According to DFT-LDA, zirconium monohydride (P4₂/mmc) (lattice fixed to that of TiH) has a density of states within about 0.2 eV of the Fermi level of 0.462 states/eV per atom and a mean Fermi velocity of 4.490 10⁵ m/s. According to PW91, MoGeSi (I4mm) has a density of states within about 0.2 eV of the Fermi level of 0.140 states/eV per atom. According to GGA-PBEsol, Hf₂VWMn₄ (R3̄m) (lattice fixed to that of Ti₂VWMn₄) has a density of states within about 0.2 eV of the Fermi level of 0.583 states/eV per atom. According to DFT-LDA, CaAl₂ (P6/mmm) (initial symmetry P3̄m1) has a density of states within about 0.2 eV of the Fermi level of 0.442 states/eV per atom. According to r2SCAN+rVV10, Ba₂MnFeO₆ (P4/mmm) has a density of states within about 0.2 eV of the Fermi level of 0.187 states/eV per atom, a spin polarisation near the Fermi level of 35.15 % and a largest spin moment on one atom of 3.380 μB. At the WC level, LuIn2Ga (P4/mmm) shows a density of states within about 0.2 eV of the Fermi level of 0.400 states/eV per atom and a mean Fermi velocity of 7.395 10⁵ m/s. According to GGA-PBE, Hf₂Nb₃ (Fmmm) (+1.5% (100) biaxial strain) has a density of states within about 0.2 eV of the Fermi level of 1.571 states/eV per atom, an energy relative to the unstrained cell of 2.615 meV/atom and a mean in-plane stress, positive in tension of 1.809 GPa. At the GGA-PBE level, silicon carbide (Imm2) shows a density of states within about 0.2 eV of the Fermi level of 0.212 states/eV per atom. At the DFT-LDA level, RuNiCu₃ (I4mm) (-0.8% (110) biaxial strain) shows a density of states within about 0.2 eV of the Fermi level of 0.980 states/eV per atom. According to GGA-PBEsol, Pb₃GeSn₂ (Imm2) (+4.5% (010) biaxial strain) has a density of states within about 0.2 eV of the Fermi level of 0.250 states/eV per atom, an energy relative to the unstrained cell of 27.87 meV/atom and a mean in-plane stress, positive in tension of 2.593 GPa. At the vdW-DF-C09 level, Hf₅AlSiC₃ (R3m) shows a density of states within about 0.2 eV of the Fermi level of 0.310 states/eV per atom. At the revPBE level, 1T-palladium ditelluride (at p = 2 GPa) shows a density of states within about 0.2 eV of the Fermi level of 0.486 states/eV per atom and a mean Fermi velocity of 6.680 10⁵ m/s. At the GGA-PBE level, MnCoNi2 (F-43m) shows a density of states within about 0.2 eV of the Fermi level of 1.542 states/eV per atom, a mean Fermi velocity of 1.410 10⁵ m/s, a spin polarisation near the Fermi level of -46.19 % and a largest spin moment on one atom of 2.982 μB. At the GGA-PBEsol level, Pt2Ni2SiGe3 (Pm) shows a density of states within about 0.2 eV of the Fermi level of 0.301 states/eV per atom. At the GGA-PBEsol level, Sc4GeAlC2 (P-6m2) (+3% uniaxial strain along [0001]) shows a density of states within about 0.2 eV of the Fermi level of 0.477 states/eV per atom. At the DFT-LDA level, ZrHfCl6 (P-31m) (remark: doubtful) shows a density of states within about 0.2 eV of the Fermi level of 0.349 states/eV per atom. According to DFT-LDA, TiWCoAl₅ (P4/mmm) has a density of states within about 0.2 eV of the Fermi level of 0.688 states/eV per atom. According to r²SCAN, Ti₂CuAl (P4/mmm) (-1% (001) biaxial strain) has a density of states within about 0.2 eV of the Fermi level of 0.940 states/eV per atom. According to r²SCAN, SrAg2Si2 (I4/mmm) has a density of states within about 0.2 eV of the Fermi level of 0.280 states/eV per atom. At the GGA-PBE level, BaPb (Cmcm) shows a density of states within about 0.2 eV of the Fermi level of 0.418 states/eV per atom. According to SCAN, NbSiC₂ (P6₃mc) has a density of states within about 0.2 eV of the Fermi level of 0.381 states/eV per atom. According to GGA-PBE, KScPb₂O₆ (Amm2) (at p = 10 GPa) has a density of states within about 0.2 eV of the Fermi level of 0.030 states/eV per atom. At the optB88-vdW level, YReFe2Si2 (Cmmm) shows a density of states within about 0.2 eV of the Fermi level of 0.882 states/eV per atom, a spin polarisation near the Fermi level of -28.22 % and a largest spin moment on one atom of 1.501 μB. According to r²SCAN, ruthenium tetraboride (Pnnm) (at p = 2 GPa) has a density of states within about 0.2 eV of the Fermi level of 0.220 states/eV per atom.